Computed values

1. gas-phase dissociation TiF4(py) → TiF4 + pyridine, py: pyridine: ωB97M-V//ωB97X-D3(BJ) (remark: not checked against measurements) energy required to break the bond at T = 0 K 0.84 eV
2. α-cristobalite SiO2(101) with 4.9 Q³ silanols/nm², Si atom (in C6H14NSi; bonded to N and 2 C, and to O of the surface) of the adsorbed product of the step O-H* + SiMe3(NC4H8) → O-SiMe2(NC4H8)* + CH4, coverage 0.61 per nm²: r²SCAN+rVV10 (remark: the product may have lower forms) r(Si-N) 1.76 Å, r(Si-C) 1.85 Å, interatomic distance of the Si-O bond (adsorbate to substrate) 1.64 Å, height above the topmost non-hydrogen atom of the adsorbate-free surface 1.6 Å
3. gas-phase reaction SnH3(NMe2) → SnH4 + MeN=CH2: CCSD(T)//PBE0-D3(BJ) (remark: not checked against measurements) Δ‡H at 298 K (one step) 266.3 kJ/mol
4. reaction AlCl(PH3)(g) + e⁻ → Al(PH3)⁺(g) + Cl(g) + 2e⁻: ωB97M-V//ωB97X-D3(BJ) (remark: not checked against measurements) thermodynamic threshold (T = 0 K) 10.32 eV
5. perovskite-structured SrTiO3, (001) film at 0% biaxial strain, space group P1, pseudocubic axes a ≤ b: DFT-LDA (remark: the same calculation in PBEsol on the r2SCAN+rVV10 structure missed its lab check; its symmetry isn't settled) clamped-ion permittivity ε∞,a 6.31, high-frequency dielectric constant along b 6.31, clamped-ion dielectric constant in the c direction 6.37
6. w-AlN, W incorporated on the Al sublattice (WAl), charge +3, no free-carrier scattering, averaged over directions: HSE06 (partly with r²SCAN force constants) + T-matrix and Boltzmann transport (remark: the same calculation in r2SCAN missed its lab check on dopants that give free carriers; the defect's scattering is probably a little low) critical defect concentration for a 10% drop in κL at 300 K 1.4e+18 per cm³, critical defect concentration for a 50% drop in κL at 300 K 2.4e+19 per cm³
7. dissociation of adsorbed HCOOH into adsorbed CHOH and O on Rh(211): optB88-vdW//rev-vdW-DF2 (remark: not checked against measurements) energy change of the surface reaction, each species adsorbed on its own -0.10 eV
8. β-Ga2O3 (C2/m) with 8.33% Si occupancy of the Ga sublattice (N_Si = 3.2×10²¹ cm⁻³), periodic array of neutral dopants, site beside 4 O, at the undoped r2SCAN lattice, no spin-orbit coupling: TASK on r²SCAN geometries (remark: the same calculation in HSE06 missed its lab check) EF − EV 5.756 eV, energy upshift ΔE of the fundamental absorption edge 1.703 eV, electron Drude effective mass 0.608 m_e, ωp (unscreened) 2.68 eV
9. CHCHCCH/Cu(111): rev-vdW-DF2 (remark: this method missed its lab check) formation energy w.r.t. CH4(g) + H2(g) 6.24 eV
10. bare Ru(0001) versus methylated amorphous SiO2 (a model of SiOCH), with 2.8 Si-CH3 and 1.4 OH per nm², initial uptake of RuO4 after the inhibitor thiophene (100 Pa; a full layer wherever it stays), precursor at 10 Pa: transition-state theory on rev-vdW-DF2//r²SCAN+rVV10 (no better than guessing on published processes) (remark: this method missed its lab check on sticking probabilities; first steps on ideal surfaces, not a film's selectivity; one patch of a glass that a learned potential made; the slab may have a lower form; this approach missed its lab check on selectivity; uptake on Ru(0001) may be too high; uptake on SiOCH may be too low) log10 of the Ru(0001)/SiOCH uptake rate ratio at 150 °C 13.8, log10 of the Ru(0001)/SiOCH uptake rate ratio at 250 °C 11.9, log10 of the Ru(0001)/SiOCH uptake rate ratio at 350 °C 10.6
11. the gas-phase reaction Sn(NEtMe)4 + H2O → Sn(NEtMe)3(OH) + HNEtMe: transition-state theory on r²SCAN-D4//PBE0-D3(BJ) (remark: not checked against measurements; the reactants first form a complex; the barrier from the reactants' complex may be much higher) log10(k′/s⁻¹), with k′ the pseudo-first-order rate constant at 100 Pa co-reactant and 200 °C 2.9, log10(k′/s⁻¹), with k′ the pseudo-first-order rate constant at 100 Pa co-reactant and 300 °C 2.7, log10(k′/s⁻¹), with k′ the pseudo-first-order rate constant at 100 Pa co-reactant and 400 °C 2.5
12. alpha-quartz GeO2 (P3121), Al on Ge's site, in its lowest form at each charge: HSEsol (remark: not checked against measurements) (+1/0) defect level above the top of the valence band 0.47 eV, pressure dependence of the (+1/0) level above EV, d(ET − EV)/dP -2 meV/GPa, pressure dependence of the (+1/0) level depth below EC, d(EC − ET)/dP 46 meV/GPa
13. gas-phase dissociation WO(NMe2)2⁻ → WO(NMe2)⁻ + NMe2: ωB97M-V//ωB97X-D3(BJ) (remark: not checked against measurements; a ground state's spin is unsure) ΔE of dissociation at 0 K 3.27 eV
14. gas-phase reaction SnCl2(AsH3) → SnCl2 + AsH3: a collision-limit estimate on ωB97M(2)//PBE0-D3(BJ) (remark: not checked against measurements; at the collision or kT/h limit) upper bound on log10(k∞/s⁻¹) at 300 °C 13.1
15. gallium zinc oxide (amorphous, 2 Ga per 1 Zn), O atom (bonded to 1 Ga and 2 Zn; 1.59 Å from the defect) at interstitial H (charge +1; as a hydroxyl; nearest metals Zn at 2.3 Å, Ga at 2.4 Å, Zn at 2.6 Å, Zn at 2.8 Å and Ga at 3.1 Å): HSE06 on r²SCAN geometries (remark: such values missed their lab check; a learned potential made the glass) ¹⁷O quadrupole coupling constant (C_Q) 3.63 MHz
16. O-site N dopant in amorphous InGaZnO (In/Ga/Zn = 3/1/1), charge 0, with N bonded to Ga at 1.91 Å, Ga at 1.95 Å, In at 2.24 Å: r2SCAN meta-GGA (remark: a learned potential made the glass) Bader charge on that N atom -1.13 e